Simulation summary

Q: What does DD-PBE0 give for substitutional F at the O site in low-density amorphous InGaZnO4 (ρ = 4.75 g/cm³) (mean of the values at the individual sites) (remark: a learned potential made the glass; not checked against measurements)?
A: The reaction energy of filling the O vacancy (negative if favourable) (from ½F2, charge 0 when empty and +1 when filled, Fermi level at the conduction band minimum) is -3.65 eV.